Crystal	Symmetry	System	Theory	Result
CoPt$_3$Al$_{12}$	P4/mmm, #123	-	r2SCAN meta-GGA	DOS within ~0.4 eV of E$_F$ 0.380 states/eV per atom
wurtzite-derived ZnSiN$_2$	-	shear strain of +1.8% between the [100] and [010] directions	GGA-PBEsol	50th-percentile optical transition energy 8.524 eV; energy difference ΔE with respect to the unstrained lattice 1.293 meV per atom; shear stress 2.238 GPa
C$_6$Al$_2$Cl$_{10}$N$_2$S$_4$	P-1, #2	at a pressure of 6 GPa	HISS	conduction-band effective mass 1.60 m₀
ordered Ti$_{0.5}$Zr$_{0.5}$N	C2/m, #12	-0.8% uniaxial strain parallel to [010]	GGA-PBEsol	mean atomic volume 10.6 A^3/atom